DFT results

formula  symmetry  system  method  remark  result
B-diniobium pentoxide  C2/c  Sc$_{\mathrm{Nb}}$ center  DFT-r2SCAN  -  Bader charge of the Sc atom (defect charge 0) 2.12 e; Bader charge of the Sc atom (defect charge -2) 2.14 e
ScF$_3$(100), fivefold site  -  top Sc atom (originally bonded to 5 F) carrying 2 I (the surface has 2 F fewer), 1.62 nm^2 surface supercell  r2SCAN+rVV10  a state may be metastable  Bader charge of the Sc atom 2.17 e; total Bader charge of the ligands -1.27 e; outward displacement of the Sc atom 0.01 Å; length of the Sc atom's shortest bond to the surface 1.98 Å; number of the Sc atom's remaining bonds to the surface 4
hexagonal La2O3  P-3m1  Sc on La's site  DFT-r2SCAN  this charge state isn't settled; may be far off, from a poor partition  Bader charge of the Sc atom (defect charge -2) 2.00 e
CuAu-ordered Ga$_{0.5}$Al$_{0.5}$As  -  Sc$_{\mathrm{Al}}$ center, atomically ordered alloy  DFT-r2SCAN  -  Bader charge of the Sc atom (defect charge 0) 1.67 e